Computed values

With r²SCAN+rVV10, we obtain for BaMg5Sb4 (P-3m1) a mean on site force constant (Ba) of 63 N/m, a mean on site force constant (Mg) of 61 N/m and a mean on site force constant (Sb) of 91 N/m.
With r²SCAN+rVV10, we obtain for tetragonal Ba$_{2}$Ca$_{2}$BiPO (I4mm) a mean on site force constant (Ba) of 65 N/m, a mean on site force constant (Ca) of 90 N/m, a mean on site force constant (Bi) of 82 N/m, a mean on site force constant (P) of 60 N/m and a mean on site force constant (O) of 89 N/m.
With r2SCAN, we obtain for orthorhombic CaYO(BO$_{3}$) (Pnma) a mean on site force constant (Ca) of 139 N/m, a mean on site force constant (Y) of 265 N/m, a mean on site force constant (B) of 598 N/m and a mean on site force constant (O) of 269 N/m.
With r2SCAN, we obtain for rhombohedral RuSiP$_{3}$O$_{11}$ (R$\bar{3}$c) a mean on site force constant (Ru) of 468 N/m, a mean on site force constant (Si) of 788 N/m, a mean on site force constant (P) of 986 N/m and a mean on site force constant (O) of 395 N/m.
With r2SCAN, we obtain for double perovskite Sr$_{2}$InOsO$_{6}$ a mean on site force constant (Sr) of 110 N/m, a mean on site force constant (In) of 276 N/m, a mean on site force constant (Os) of 617 N/m and a mean on site force constant (O) of 184 N/m.
Calculations on monoclinic Gd$_{2}$SiO$_{5}$ (P2$_{1}$/c) with r2SCAN yield a mean on site force constant (Gd) of 216 N/m, a mean on site force constant (Si) of 748 N/m and a mean on site force constant (O) of 255 N/m.
Calculations on tetragonal ordered Ba$_{0.5}$Sr$_{0.5}$CuSF (P4mm) with r2SCAN yield a mean on site force constant (Ba) of 112 N/m, a mean on site force constant (Sr) of 105 N/m, a mean on site force constant (Cu) of 32 N/m, a mean on site force constant (S) of 94 N/m and a mean on site force constant (F) of 77 N/m.
With r²SCAN+rVV10, we obtain for TlCdBr3 (Pnma) a mean on site force constant (Tl) of 22 N/m, a mean on site force constant (Cd) of 73 N/m and a mean on site force constant (Br) of 51 N/m.
With r2SCAN, we obtain for FeB-type YPt a mean on site force constant (Y) of 105 N/m and a mean on site force constant (Pt) of 93 N/m.
Calculations on HfSiO4 (I41/amd) with r2SCAN yield a mean on site force constant (Hf) of 383 N/m, a mean on site force constant (Si) of 750 N/m and a mean on site force constant (O) of 326 N/m.
Calculations on tetragonal CuAuIn$_{2}$Te$_{4}$ (I$\bar{4}$) with r²SCAN+rVV10 yield a mean on site force constant (Cu) of 66 N/m, a mean on site force constant (Au) of 50 N/m, a mean on site force constant (In) of 110 N/m and a mean on site force constant (Te) of 119 N/m.
With r²SCAN+U, we obtain for MnGa2F6 (C2/c) a mean on site force constant (Mn) of 169 N/m, a mean on site force constant (Ga) of 314 N/m and a mean on site force constant (F) of 126 N/m.